YTaSiGe (space group Pmc21), 1 + 1 superlattice by r²SCAN → mean distance from Ge to its 2 nearest neighbours 2.508 Å